First-principles data

Crystal	Case	Theory	Remark	Result
O vacancy near the o-Hf0.5Zr0.5O2(100)/a-Al2O3 interface	interface 2, depth 1.0 Å into a-Al2O3, CN(Al) = 2, CN(Zr) = 1	HSE06 hybrid DFT	one site in one model; this method missed its lab check	E(+1/0) − Ev, orthorhombic Hf0.5Zr0.5O2 3.77 eV; EC − ε(+1/0) for orthorhombic Hf0.5Zr0.5O2 1.80 eV; ε(+1/0) − E_VBM, a-Al2O3 3.33 eV; CTL (+1/0) depth below the a-Al2O3 CBM 2.10 eV
H-decorated V_O near the interface between the (100) face of orthorhombic Hf0.5Zr0.5O2 and amorphous SiO2	d = 1.8 Å from interface 2, in the o-Hf0.5Zr0.5O2 region	HISS	one site in one model; the passivant doesn't stay bonded at the defect; its depth differs with its charge; the same calculation in HSE06 missed its lab check	E(+3/+1) − Ev, orthorhombic Hf0.5Zr0.5O2 3.67 eV